clean adatom/rest-atom reconstructed Si(111)-(2×2) after uptake of 5.9 HCl/nm², 1.53 nm² cell
functional: r2SCAN+rVV10
remark: a rebuilt layer, which a real surface needn't reach; this method missed its lab check on level shifts
vacuum-referenced VBM of the slab's upper half: -5.51 eV
lowest unoccupied state in the upper half of the slab, referenced to the vacuum level: -4.21 eV

alpha-quartz O2Si in P3_221, complex formed by the Li interstitial and a C-for-O substitution, net spin 2 μB at charge +1 and 1 μB at charge 0, in a metastable form at charge 0
functional: r2SCAN
remark: the pair isn't bound at some charges; such values missed their lab check
Franck–Condon relaxation energy in charge state +1 after a vertical transition from charge state 0: 1.26 eV
Huang–Rhys S of the final charge state +1 after a vertical transition at the geometry of charge state 0: 22
ħω_eff, charge state q = +1, along the +1/0 configuration coordinate: 48 meV
Franck–Condon relaxation energy in charge state 0 after a vertical transition from charge state +1: 1.32 eV
Huang–Rhys S of the final charge state 0 after a vertical transition at the geometry of charge state +1: 22
ħω_eff, charge state q = 0, along the +1/0 configuration coordinate: 51 meV

amorphous HfO2 surface at a coverage of 6.7 OH per nm², C atom (bonded to 3 H and C; one of 2 alike) of intact adsorbed SiH3(NEt2), coverage 0.84 per nm²
functional: HSE06 ΔSCF on r2SCAN+rVV10 geometries
remark: its lab check passed, but had no case like this; one small patch, and a learned potential made the glass
C 1s core ionization energy (relative to the vacuum level of the surface with no adsorbate, calibrated using one experimental peak): 289.47 eV

reaction Mo((CH3)3CN)2(N(CH3)2)* → Mo((CH3)3CN)2* + N(CH3)2* on Si-terminated Mo5Si3(110)
functional: harmonic transition-state theory on optB88-vdW//rev-vdW-DF2
remark: the same calculation in rev-vdW-DF2 missed its lab check on barriers
log10 of the forward rate constant in s⁻¹ at 200 °C: 11.9
log10 of the forward rate constant in s⁻¹ at 300 °C: 12.1
log10 of the forward rate constant in s⁻¹ at 400 °C: 12.3
log10 k_b (s⁻¹ per site, unit coverages) at 300 °C: -0.4

cubic SZn in F-43m, O on S's site at the perfect screw dislocation, Burgers vector 1/2⟨110⟩, line along ⟨110⟩, core structure: shuffle set, in the middle of a six-membered ring, one defect per 15.2 Å of line
functional: r2SCAN
remark: not checked against measurements
ε(0/-2) − E_VBM,bulk at the core: 2.40 eV

one adsorbed Nb atom on an Rh(100) substrate
functional: transition-state theory on RPBE with r2SCAN+rVV10's prefactor
remark: the same calculation in r2SCAN+rVV10 missed its lab check on barriers; the adatom is metastable, as it's lower once it enters or rearranges the surface
adatom hop rate per path along the easy diffusion direction at 25 °C: 1.3e-05 s⁻¹
adatom hop rate per path along the easy diffusion direction at 100 °C: 0.037 s⁻¹
adatom hop rate per path along the easy diffusion direction at 250 °C: 330 s⁻¹
adatom hop rate per path along the easy diffusion direction at 400 °C: 52000 s⁻¹

clean (-111) face of ZrO2 in the monoclinic phase, Cl atom (bonded to B, and to Zr of the surface; one of 2 alike) of intact adsorbed BCl3, coverage 0.75 per nm²
functional: r2SCAN+rVV10
Cl–B bond length: 2.01 Å
Cl–Zr bond length to the surface: 2.75 Å
height along the surface normal, measured from the adsorbate-free slab's topmost heavy atom: 1.3 Å

a-SiOCN containing 11 at.% H (Si40O40N18C10H14 cell), reaction Si-O + HBr → Si-Br + H-O of one molecule with one Si-O bond, at one 1.63 Å bond picked for a low transition state, with the attacked Si bonded to 4 O, and the leaving O to 2 Si at an angle of 156° to the bond, before the molecule comes
functional: r2SCAN+rVV10
remark: the glass is a bond-switching model
QTAIM charge of the attacked Si center: 3.26 e
AIM charge on the departing oxygen atom: -1.63 e

AlN(0001) with 75% of the surface Al atoms terminated by NH2 and 25% by NH3, after adsorption of 4.0 HCl/nm², 1.00 nm² cell
functional: rev-vdW-DF2//r2SCAN+rVV10
remark: the polar slab has an unscreened field
surface-modification-induced change in vacuum level relative to the electrostatic potential at the slab center: 0.88 eV

HfO2:La (Pca2₁, 6.25% cation-site substitution, 1.56% of O sites vacant for charge balance), (111) film at +3% biaxial strain, one quasi-random Hf30La2O63 cell, single domain, axis 1 the long one and 3 along the polarization as counted from fluorite
functional: r2SCAN+rVV10
remark: not checked against measurements
piezoelectric strain coefficient d33,f of a clamped thin film, normal to the film plane: -0.72 pm/V

product complex of the gas-phase ligand exchange Nb(N(CH3)2)5 + Si2H6 → NbH(N(CH3)2)4 + CH3N(CH3)SiH2SiH3, singlet
functional: ωB97X-D3(BJ)
scissile Nb–N bond distance: 2.57 Å
Mayer bond order of the Nb–N bond broken in the reaction: 0.22
scissile Si–H bond distance: 2.62 Å
Mayer bond order of the Si–H bond broken in the reaction: 0.00
niobium–hydrogen distance for the bond that the reaction forms: 1.78 Å
Mayer bond index of the Nb-H bond that the reaction creates: 0.81

cubic AlRu in Pm-3m, randomly placed Hf atoms on Al sites, 2.8 per 100 lattice sites, or 6% of the Al sites
functional: PBEsol
minimum Hf–Hf nearest-neighbor distance: 3.11 Å
shortest Hf–Al distance: 2.92 Å
shortest Hf–Ru distance: 2.60 Å
minimum Al–Al nearest-neighbor distance: 2.92 Å
shortest Al–Ru distance: 2.52 Å
minimum Ru–Ru nearest-neighbor distance: 2.87 Å

alpha-Al2O3 in R-3c, C on Al's site next to a vacancy of Al, charge +3, spin 5/2, about C1 symmetry, nucleus: O with 3 Al at 1.86 to 1.94 Å, 8.9 Å from the atom with the most spin, mean of 2 alike
functional: HSE06
p-orbital spin population in the atom's PAW sphere: 0.635 electrons

OZn, complex formed by a Na-for-Zn substitution and a N-for-O substitution, in its lowest form at each charge
functional: r2SCAN
remark: not checked against measurements
lowest principal elastic dipole moment at charge +2 and E_F = E_v (positive sign: defect expands the lattice): 21.3 eV
second-largest principal value of the elastic dipole tensor P_ij at q = +2 with the Fermi level at the valence band edge (positive sign for expansion): 22.7 eV
highest principal component of the elastic dipole tensor, P_max (charge state +2, Fermi level at the valence band maximum, positive for expansion of the host): 26.8 eV

HfZrO4 in Pc, Ga on Hf's site next to Ga on Hf's site, polar orthorhombic phase, Hf and Zr in alternate (001) planes, charge -1, spin 1/2, about C1 symmetry, nucleus: O with 1 Hf at 2.04 Å, 1 Ga at 2.16 Å, 1 Zr at 2.16 Å and 1 O at 2.27 Å, 2.27 Å from the atom with the most spin
functional: HSE06
remark: this charge is never the stable one
p-orbital spin population in the atom's PAW sphere: 0.224 electrons

alpha-quartz GeO2 in P3_121, vanadium interstitial, in the lowest form on its migration path
functional: PBEsol
remark: a rival form or path lies close; not checked against measurements
ΔV_rel (q = +2, E_F = E_V): 11.0 Å³
ΔV_rel (q = +2, E_F = E_C): 21.0 Å³

zinc-blende SiGe in F-43m, interstitial F next to interstitial O, an ordered alloy, charge 0, spin 1/2, about Cs symmetry, nucleus: Ge with 4 Si at 2.40 Å, 3.83 Å from the atom with the most spin
functional: PBEsol on HSE06 geometries
remark: this charge is never the stable one; sensitive to the k-mesh; the isotropic part lacks core polarization
⁷³Ge isotropic HF parameter a: -9.90 MHz
⁷³Ge anisotropic hf coupling A_aniso (A∥ = A_iso + 2A_aniso): -2.14 MHz

otherwise clean GaN(11-20), reaction NH3(g) + C2H5* → NH2* + C2H6(g) (exchange with a surface group; the molecule's H atom bonds to the surface group's C atom, and the rest of the molecule stays on the surface) at a surface Ga atom, a neighbouring N bears H, 1.14 nm² cell
functional: RPBE//r2SCAN+rVV10
remark: not checked against measurements; the barrier may be largely the molecule's release from another site; the path ends above the lowest product, and the step's own rise may be far lower
overall energy barrier including desorption (largest rise from any state to a later one): 1.95 eV

cubic BN, complex formed by a Be-for-B substitution and a Be-for-B substitution, charge -1, spin 1/2, about C2v symmetry, nucleus: N with 2 B at 1.49 Å and 2 Be at 1.69 to 1.70 Å, with the most spin
functional: HSE06
p-orbital spin population in the atom's PAW sphere: 0.319 electrons

H2 adsorbed on Mo(321) precovered with 3.0 (CH3)3CN per nm², 1.67 nm² cell
functional: rev-vdW-DF2
remark: this method missed its lab check on clean surfaces; the layer rearranges into a higher form than its reference, and a lower one may exist; an adsorbed state may be short-lived; it may split as it lands; the layer has a lower arrangement that the search missed; the search may have missed a lower arrangement of the layer
ΔE_ads (negative for stable adsorption): -0.20 eV

iridium(111) carrying a quarter monolayer of oxygen in fcc hollows, (2×2), band of the skeletal bend at CH bonded to two C and Ru (mixed with the antisymmetric Ru-C stretch of CH bonded to two C and Ru; the 3rd highest in wavenumber of 3 such; 2 modes per cell) at the reacting site after the step Ru(EtCp)2 → C14H17Ru* + H* (Ru(EtCp)2 dissociates at a C-H bond of an ethyl's CH3), 1.0 nm² cell
functional: rev-vdW-DF2
remark: not checked against measurements; the product may have lower forms
absolute IR intensity A per cell (E-field perpendicular to the surface): 0.1 km/mol

bulk CuCl in F-43m, etch reaction CuCl(s) + 2 NMe3(g) → CuCl(NMe3)2(g)
functional: RPBE//r2SCAN+rVV10
remark: only r2SCAN+rVV10 has a lab check's verdict
overall energy of reaction per atom etched: 0.00 eV

shorted MIM capacitor with a wurtzite Al0.67Sc0.33N(0001) dielectric and Mo(110) electrodes, 8 cation planes thick, ordered alloy with zigzag chains of the rarer cation, bcc Mo strained to fit the film, abrupt single-domain model, with Al in place of all the outermost cations at its top interface
functional: r2SCAN+rVV10
remark: not checked against measurements; such voltages were far off in lab checks, mostly with the wrong sign
built-in voltage V_bi (top minus bottom electron barrier, D = 0): -0.02 V

the reaction CH2C(CH)N* → CH2CN* + CH* on Al/Cu-terminated η2-CuAl(001) (axes b < c < a)
functional: RPBE//rev-vdW-DF2
remark: not checked against measurements; the surface itself rearranges
energy of reaction with all species adsorbed separately: -0.31 eV